Crystal & Space group & System & Theory & Remark & Result & measured \\
\hline
Co & Fm-3m & - & GGA-PBEsol & doubtful & mean density of states in a window of roughly ±0.2 eV centred on E$_{F}$ 2.205 states/eV per atom; mean Fermi speed 3.085 10⁵ m/s & - \\
monoclinic GaSe & C2/m, monoclinic & ultrathin sheet, 3 layers thick & DFT-LDA & - & electron band mass 0.36 m_0 & - \\
beta-NaS & - & - & r²SCAN & - & lattice parameter a 4.443 Å; lattice constant c 10.18 Å; crystal density 2.101 g/cc; average nearest-neighbor distance 2.510 Å; minimum interatomic distance 2.152 Å & a = 4.494, c = 10.228 Å (β, Li2O2 type, X-ray diffraction), density 2.05 g/cm³ (β, Li2O2 type) \\
orthorhombic BiK$_{3}$S$_{4}$ & Cmc2$_{1}$, orthorhombic & - & mBJ & - & electron band mass 1.70 m_0 & - \\
tetragonal AgPd$_{3}$ & I4/mmm, tetragonal & - & r²SCAN & - & V/N 15 A^3/atom & - \\
orthorhombic ordered AlP$_{0.75}$As$_{0.25}$ & Amm2, orthorhombic & neutral Al monovacancy (next to 4 P), -1.2% biaxial strain in the (001) plane, 32-atom supercell & PBE+D3 & doubtful: the moment doesn't fit the electron count, so bands are partly filled on this k-mesh & net spin magnetic moment per cell 1.637 Bohr magnetons; maximum atom-resolved spin moment 0.401 Bohr magnetons & - \\
hexagonal Ag$_{3}$As & P6$_{3}$cm, hexagonal & - & PET-OMat-S (machine-learned potential) & - & heat of formation 0.1 eV/atom & - \\
orthorhombic HfTi$_{2}$CN$_{2}$ & Immm, orthorhombic & - & r²SCAN & - & lattice parameter a 3.087 Å; b-axis lattice constant 4.423 Å; lattice constant c 9.234 Å; crystal density 8.277 g/cc; average nearest-neighbor distance 2.173 Å; minimum interatomic distance 2.157 Å & - \\
rhombohedral Sn$_{2}$CdMgO$_{6}$ & R3, rhombohedral & In at the Sn position (site 2 of 2), 25% In-doped & GGA-PBEsol & - & lattice parameter a 5.412 Å; lattice constant c 14.41 Å; average distance from the dopant site to its 6 nearest neighbors 2.182 Å; ΔV$_{atom}$/V$_{atom}$ 0.461 % & - \\
zinc blende InSb(110) slab & F$\bar{4}$3m, cubic & thickness t = 9.3 Å & GGA-PBE & - & E$_{surf}$ 0.3 J/m² & - \\
monoclinic Sn$_{2}$HfSe$_{6}$ & C2/m, monoclinic & ultrathin sheet, 1-layer & PBE+D3(BJ) & - & average nearest-neighbor distance 2.702 Å; out-of-plane distance between the outermost atoms 3.215 Å; lattice parameter a 3.791 Å; b-axis lattice constant 19.84 Å & - \\
L10 PtFe & P4/mmm & (110) surface, 5.7 Å film & AM05 & - & electron work function 4.8 eV & - \\
orthorhombic Te(100) slab & Cmmm, orthorhombic & thickness t = 9.0 Å & GGA-PBEsol & doubtful & mean density of states in a window of roughly ±0.2 eV centred on E$_{F}$ 0.675 states/eV per atom & - \\
monoclinic ordered SnS$_{1.4}$Se$_{0.6}$ & Cm, monoclinic & - & PET-OMAD-S+D3(BJ) (machine-learned potential) & - & bulk modulus 43 GPa & - \\
Ga3AlP2As2 & P3m1 & neutral Ga vacancy (site 3 of 3), 32-atom cell & PBE+D3 & doubtful: the moment doesn't fit the electron count, so bands are partly filled on this k-mesh & net spin magnetic moment per cell 0.648 Bohr magnetons; maximum atom-resolved spin moment 0.145 Bohr magnetons & - \\
cubic AlP & - & neutral P antisite on the Al site, simulation box of 54 atoms & GGA-PBE & - & calculated largest energy gap near the Fermi level 0.733 eV; calculated E$_{gap}$ (HOMO-LUMO) 0.000 eV & undoped AlP (F-43m): band gap 2.45 eV (300 K) \\